MACE-MPA-0+D3(BJ) (machine-learned potential) run on titanium orthosilicate (Cmmm) finished: lowest optical phonon at the zone centre (negative if imaginary) = 179.7 cm⁻¹
MACE-MPA-0 (machine-learned potential) run on CrMoCN (P3m1) finished: lowest optical phonon at the zone centre (negative if imaginary) = 148.1 cm⁻¹
DFT (PBE) run on ZrMoN2 (P-6m2) finished: lowest optical phonon at the zone centre (negative if imaginary) = 124.1 cm⁻¹
EAM (force field) run on NiAgCu2 (P-3m1) finished: lowest optical phonon at the zone centre (negative if imaginary) = 51.91 cm⁻¹
PET-MAD-S 1.6+D3(BJ) (machine-learned potential) run on InGaSe2 (R3m) finished: lowest optical phonon at the zone centre (negative if imaginary) = 45.50 cm⁻¹
PET-MAD-S 1.6 (machine-learned potential) run on LiCuClBr (P3m1) finished: lowest optical phonon at the zone centre (negative if imaginary) = 40.92 cm⁻¹
MEAM (force field) run on Cr3Fe2 (C2/m) finished: lowest optical phonon at the zone centre (negative if imaginary) = 136.0 cm⁻¹
DFT (PBE) run on ScCuP2 (P4/nmm) finished: lowest optical phonon at the zone centre (negative if imaginary) = -128.4 cm⁻¹
PET-OMat-S+D3(BJ) (machine-learned potential) run on InGaSb2 (P3m1) finished: lowest optical phonon at the zone centre (negative if imaginary) = 26.41 cm⁻¹
MACE-MPA-0 (machine-learned potential) run on Sr2MoRuO6 (I4/m) finished: lowest optical phonon at the zone centre (negative if imaginary) = -42.32 cm⁻¹
DFT (PBE) run on TaMoN2 (P63/mmc) finished: lowest optical phonon at the zone centre (negative if imaginary) = 108.1 cm⁻¹
DFT-LDA run on LaY (P-6m2) finished: lowest optical phonon at the zone centre (negative if imaginary) = 49.99 cm⁻¹
PET-OMat-S (machine-learned potential) run on NiCuAl (I4mm) finished: lowest optical phonon at the zone centre (negative if imaginary) = 194.4 cm⁻¹
PET-OMAD-S (machine-learned potential) run on ScNbC2 (R-3m) finished: lowest optical phonon at the zone centre (negative if imaginary) = 203.5 cm⁻¹
DFT (PBE) run on InGaAlP3 (Imm2) finished: lowest optical phonon at the zone centre (negative if imaginary) = 75.55 cm⁻¹
PET-MAD-S 1.6 (machine-learned potential) run on CdHgSSe (P3m1) finished: lowest optical phonon at the zone centre (negative if imaginary) = 31.01 cm⁻¹
DFT (PBEsol) run on RuNiAl2 (P4/mmm) finished: lowest optical phonon at the zone centre (negative if imaginary) = 167.1 cm⁻¹
DFT (PBEsol) run on Cd5HgSe3Te3 (Cm) finished: lowest optical phonon at the zone centre (negative if imaginary) = 26.62 cm⁻¹
MACE-MPA-0 (machine-learned potential) run on Mn2IrAu (P4/mmm) (remark: not the ground state) finished: lowest optical phonon at the zone centre (negative if imaginary) = 65.21 cm⁻¹
PET-OMAD-S+D3(BJ) (machine-learned potential) run on Al3NPAs (P3m1) finished: lowest optical phonon at the zone centre (negative if imaginary) = 73.39 cm⁻¹
MACE-MPA-0+D3(BJ) (machine-learned potential) run on Sn3Se2S4 (P-1) finished: lowest optical phonon at the zone centre (negative if imaginary) = 69.11 cm⁻¹
EAM (force field) run on TiW4 (C2/m) finished: lowest optical phonon at the zone centre (negative if imaginary) = 109.6 cm⁻¹
MACE-MPA-0 (machine-learned potential) run on MnFe2Ni9 (P-3m1) finished: lowest optical phonon at the zone centre (negative if imaginary) = 127.2 cm⁻¹
DFT (PBEsol) run on SnGeSeTe (R3m) finished: lowest optical phonon at the zone centre (negative if imaginary) = 68.60 cm⁻¹